According to HSE06 hybrid DFT, β-cristobalite-type germanium dioxide (I-42d, no. 122) has a net magnetization of 0.00 μB/atom.
At the r2SCAN meta-GGA level, MnRh2Ga2Al2 (R-3m, no. 166) shows a K_0 of 151 GPa.
According to r2SCAN meta-GGA, K3GaWN4 (Pnna, no. 52) has a ΔE_f of -0.49 eV/atom.
At the r2SCAN meta-GGA level, Mn2Co11Pt7 (P-1, no. 2) shows a ΔE_f of -0.18 eV/atom.
According to r2SCAN+U, CoTi3TaO10 (P-1, no. 2) has a mass density of 5.13 g/cm³.
According to r2SCAN meta-GGA, a hydrogen interstitial (H_i) in Y12ZrPd12Sn11 (Amm2, no. 38) has a binding energy of a single interstitial H atom of 0.78 eV, an effective volume of one added hydrogen atom of 0.7 Å3 and a change in total cell magnetisation on addition of one hydrogen atom of 0.92 μB.
At the r2SCAN+U, at the ground state's structure level, GdSiPN4 (I-4, no. 82) shows an estimated depth of the Ce³⁺ 5d level below the conduction band edge of 0.71 eV.
At the r2SCAN+rVV10 level, Ta11W5Bi (P4/nmm, no. 129) shows a ΔE_f of -0.04 eV/atom.
According to r2SCAN meta-GGA, the (0001) surface of Mg13RuRh6Cu21In (R3) has a non-dissociative CH4 adsorption energy with the r2SCAN functional of -0.16 eV.
According to HSE06 hybrid DFT, Zn7GeF16 (Pm, no. 6) has a theoretical band gap in the presence of spin-orbit coupling of 4.24 eV.
According to HSE06 hybrid DFT, Ba4Pb3TiO12 (R-3c, no. 167) has a theoretical band gap in the presence of spin-orbit coupling of 1.74 eV, a mass density of 7.94 g/cm³ and an E_hull (compound itself excluded from the hull) of 20 meV per atom.
According to HSE06 hybrid DFT, LaAg2GaSe4 (I222, no. 23) has a net magnetization of 0.00 μB/atom.